formula	symmetry	system	functional	remark	result
Cu4Al4PSe6I	F-43m, cubic	-	HSE06	-	calculated direct band gap 1.74 eV
sigma-phase Nb2Al	-	-	r2SCAN	-	magnetization M 0.00 μB per atom
intermetallic Fe2Cu	C2/m, monoclinic	-	r2SCAN	the magnetic order is undecided	highest magnetic moment on any atom 2.85 Bohr magnetons; μ_0M_s 1.77 T; magnitude of the spin polarization at the Fermi level 52 %; E(lowest non-FM order) − E(FM) 1 meV per magnetic atom
tantalum carbide (Ta2C)	P63mc, hexagonal	(20-21) slab	r2SCAN	-	surface energy γ 3.12 J/m^2
Ta4Si3O16	I-43m, cubic	-	a learned potential, on a structure that the potential relaxed and DFT didn't	-	volume of the MLFF-optimized structure without DFT optimization 11.33 Å3/atom; energy of formation ΔEf from a machine-learned interatomic potential at the geometry optimized with that potential rather than DFT -3.058 eV per atom; ML-potential decomposition energy (negative if stable, structure relaxed by the potential and not by DFT) 68 meV atom⁻¹
Rb2Ce2Ti3O10	Cmce	-	HSE06	the magnetic order is undecided	magnetization M 0.00 μB per atom
Tl8Ge5O14	R-3c, rhombohedral	(10-14) slab	r2SCAN	-	E_vac − E_VBM 5.45 eV
Mg6GeO8	Cmcm	(120) surface	r2SCAN	-	E_vac − E_VBM 5.64 eV
barium titanium antimonide (BaTiSb2)	I-42d, tetragonal	(110) slab	the study of adsorption in HSE06+D4 (starting from r²SCAN's structures)	at this coverage	ΔE_ads of H (HSE06-D4) -0.57 eV
aluminum vanadium telluride (Al2VTe4)	Cmmm, orthorhombic	-	r²SCAN+rVV10	-	cell volume per atom 28.7 Å3/atom
Cu5CdSi8O20(OH)4	P-1, triclinic	-	r²SCAN+U+rVV10	-	bulk elastic modulus 63 GPa
Ca3GeSe3S	R3m, rhombohedral	-	r²SCAN+rVV10	-	ΔEf -1.79 eV per atom
Heusler Co2TiSi	-	Cu at infinite dilution	r2SCAN	-	enthalpy of solution of Cu 0.22 eV; heat of solution of copper at its solubility limit 0.22 eV; volume change per Cu solute atom -1.1 Å3; heat of solution at saturation minus that from the element 0.00 eV
bismuth tungsten oxide (Bi2W2O9)	Cmc21, orthorhombic	-	r2SCAN	-	ΔEf -1.99 eV per atom
strontium niobium selenide (SrNb2Se4)	Pbcm, orthorhombic	-	r2SCAN	-	magnetization M 0.00 μB per atom
MgBe12C5N2	R-3m, rhombohedral	-	r²SCAN+rVV10	-	shear modulus G 220 GPa; Young's modulus 485 GPa
Ba3Ta2O8	R-3m	-	r2SCAN	-	shear modulus G 28 GPa; Young's modulus 74 GPa
Ba2Cu2Te	R-3m	-	r2SCAN	-	ΔEf -0.74 eV per atom
InAsO4	Cmcm, orthorhombic	-	G₀W₀@r²SCAN	-	calculated electronic energy gap Eg in the G0W0 approximation 4.36 eV
TaNb2AuC2S	P-6m2, hexagonal	(0001) slab	r2SCAN	on the Au side of (0001), next to Au	r2SCAN activation energy for dissociation of adsorbed H2O 1.65 eV; dissociative adsorption barrier of gas-phase H2O (r2SCAN) 1.38 eV; H2O dissociated-state energy with the fragments next to each other (r2SCAN meta-GGA) 0.90 eV; transition-state (TS) energy for H2O splitting at the r2SCAN level 1.38 eV
BaTiP2	P4/nmm	-	HSE06	-	calculated energy gap 0.00 eV
tungsten molybdenum sulfide (WMoS4)	Pnma, orthorhombic	(001) slab, against: TiO2	r²SCAN+rVV10	-	semilocal IP 5.39 eV; electron affinity Eea calculated with a semilocal XC functional 4.32 eV
Ru3Rh	P-3m1	(0001) surface	r2SCAN	-	E_vac − EF 5.04 eV
Li4Mg2HfZr3N8	R-3m, rhombohedral	-	r2SCAN	-	ΔEf -1.45 eV per atom